Simulation summary

- In-doped layered hexagonal GaN (16.7% of cation sites, layers held flat), -1% biaxial strain relative to the wurtzite phase's (0001) plane, one Ga40In8N48 SQS cell: r2SCAN+rVV10 mean Bader charge of Ga 1.67 e, mean Bader charge of In 1.64 e, mean Bader charge of N -1.67 e
- GaN (wurtzite), Cr content 8.33% of cation sites, relaxed lattice parameters and positions (zero stress), one Ga44Cr4N48 SQS, no configurational averaging: r2SCAN+rVV10 mean Bader charge of Ga 1.66 e, mean Bader charge of Cr 1.59 e, mean Bader charge of N -1.66 e
- polar orthorhombic ZrO2 (space group Pca2_1) with 3.12% of the cations replaced by Ga and 3.12% by V, relaxed lattice parameters and positions (zero stress), one Zr30GaVO64 SQS, no configurational averaging: r2SCAN+rVV10 mean Bader charge of Ga 2.01 e, mean Bader charge of Zr 2.69 e, mean Bader charge of V 2.36 e, mean Bader charge of O -1.33 e
- Hf0.25Zr0.75O2 in the tetragonal P42/nmc structure with Ga replacing 6.25% of the cations, charge-balanced by vacancies on 1.56% of the O sites, relaxed lattice parameters and positions (zero stress), one Zr23Hf7Ga2O63 SQS, no configurational averaging: r2SCAN+rVV10 mean Bader charge of Ga 1.99 e, mean Bader charge of Zr 2.69 e, mean Bader charge of Hf 2.73 e, mean Bader charge of O -1.35 e
- zinc blende GaN with Fe on 4.17% of the cation sites, stress-free, one quasi-random Ga46Fe2N48 cell: r2SCAN+rVV10 mean Bader charge of Ga 1.65 e, mean Bader charge of Fe 1.52 e, mean Bader charge of N -1.65 e
- Ga-doped polar orthorhombic ZrO2 (Pca2₁) with Ga on 6.25% of cation sites and charge-compensating vacancies on 1.56% of O sites, epitaxially strained to the (111) plane of the polar phase at 0% biaxial strain, in its own lowest-energy orientation, single Zr30Ga2O63 SQS: r2SCAN+rVV10 mean Bader charge of Ga 2.01 e, mean Bader charge of Zr 2.69 e, mean Bader charge of O -1.34 e
- Hf0.5Zr0.5O2 + 12.5 at.% Ga (cation basis), orthorhombic Pbca, antipolar, with 3.12% of O sites empty to balance the dopant charge, epitaxially strained to the (001) plane of the polar phase at -2% biaxial strain, in its own lowest-energy orientation, single Hf14Zr14Ga4O62 SQS: r2SCAN+rVV10 mean Bader charge of Ga 2.01 e, mean Bader charge of Hf 2.72 e, mean Bader charge of Zr 2.68 e, mean Bader charge of O -1.35 e